Calculated properties

crystal & case & functional & remark & transition-state energy relative to that on the clean surface, both referenced to the gas phase [eV] \\
\hline
reaction Ru(CH3)Cp(CO)2* → Ru(cyclo[CCHCHCHCH])(CH3)(CO)2* + H* on Ru(0001) precovered with 10.1 O per nm² & simulation cell of 1.59 nm² in the surface plane & rev-vdW-DF2 & this method missed its lab check on clean surfaces' barriers; it binds differently on the clean surface & 2.71 \\
step N$_{2}$H$_{4}$* + Br* → NH$_{2}$NH* + HBr* on Mo(321) with a preadsorbed Br coverage of 6.3 nm⁻² & simulation cell of 1.11 nm² in the surface plane & rev-vdW-DF2 & this method missed its lab check on clean surfaces' barriers; the layer rearranges into a higher form than its reference, and a lower one may exist; it binds differently on the clean surface & 1.09 \\
WF$_{6}$(a) → WF$_{5}$(a) + F(a) on Si-terminated t-WSi$_{2}$(112) predosed to a coverage of 7.2 H atoms/nm² & simulation cell of 1.24 nm² in the surface plane & RPBE//rev-vdW-DF2 & the layer rearranges into a higher form than its reference, and a lower one may exist; only an estimate, as no saddle converged; the clean surface's value is doubtful; it binds differently on the clean surface & 0.65 \\
Co(CH$_{2}$CHCH$_{2}$)(CO)$_{3}$* dissociation to Co(CH$_{2}$CHCH$_{2}$)(CO)$_{2}$* and CO* on the Si-terminated CoSi$_{2}$(111) surface at a precoverage of 8.1 H nm⁻² & simulation cell of 1.49 nm² in the surface plane & rev-vdW-DF2 & this method missed its lab check on clean surfaces' barriers; the layer has a lower arrangement that the search missed; it binds differently on the clean surface & -0.78 \\
reaction Ir(cod)(Cp)* → Ir(Cp)* + cod* on Ir(111) precovered with 1.2 (Cp) per nm² & 1.61 nm² cell, cod: 1,5-cyclooctadiene & RPBE//rev-vdW-DF2 & a stray imaginary mode, so a lower structure may lie near; DFT didn't follow the whole path; it binds differently on the clean surface; the clean surface's value is doubtful & 0.68 \\
N(CH$_{3}$)$_{2}$* → CH$_{3}$NCH$_{2}$* + H* on C-precovered, Si-terminated NbSi$_{2}$(10$\bar{1}$2) (5.9 C/nm²) & simulation cell of 1.53 nm² in the surface plane & RPBE//rev-vdW-DF2 & the layer has a lower arrangement that the search missed; the surface itself rearranges; counts from the reactant's rearranged layer; the top may be too high, as its layer is in a higher form than the reactant's; the search may have missed a lower arrangement of the layer; the layer is metastable; a lower path, on which other bonds change too, may exist; the barrier may be too low, as DFT didn't follow the whole path & 0.46 \\
reaction Rh(CH2CHCHCH2)(Cp)* → Rh(CH2CHCHCH)(Cp)* + H* on Rh(111) precovered with 10.2 O per nm² & simulation cell of 1.57 nm² in the surface plane & RPBE//rev-vdW-DF2 & it binds differently on the clean surface & 1.22 \\
the reaction SiCl3* → SiCl2* + Cl* on Si-terminated NiSi2(111) precovered with 7.8 O per nm² & 1.15 nm² cell & rev-vdW-DF2 & this method missed its lab check on clean surfaces' barriers; the layer has a lower arrangement that the search missed; the surface itself rearranges; counts from the reactant's rearranged layer; the search may have missed a lower arrangement of the layer; may include a further rebuilding of the surface & 0.00 \\